| Compound | Case | Method | Remark | Result |
|---|---|---|---|---|
| an O vacancy with added S near the interface of amorphous Al2O3 on amorphous InGaZnO4 | 5.1 Å into the amorphous Al2O3 from interface 1 | HISS | one site in one model; a metastable level in HSE06; the glass itself may hold the carrier; the passivant doesn't stay bonded at the defect; the defect moves or rebonds away from this site; includes a wider rearrangement of the stack; the same calculation in HSE06 missed its lab check | E(+5/+4) − EV, with EV of amorphous InGaZnO4 0.43 eV |
| nitrogen on the oxygen site near the interface of a-SiO2 on a-InGaZnO4 | 2.5 Å into the amorphous InGaZnO4 from interface 1, at a site bonded to 1 Ga + 1 In + 1 Zn | HSE | one site in one model; a metastable level; the glass itself may hold the carrier; a nearby site is lower; a lower state of another sort isn't counted; includes a wider rearrangement of the stack; not converged with the cell's size; an unsure charge correction; its depth differs with its charge; this method missed its lab check | E(+5/+4) − EV, with EV of amorphous InGaZnO4 1.96 eV; EC − Et (+5/+4, a-InGaZnO4) 0.66 eV; E(+5/+4) − EV, with EV of amorphous SiO2 2.34 eV; EC − Et (+5/+4, a-SiO2) 5.14 eV |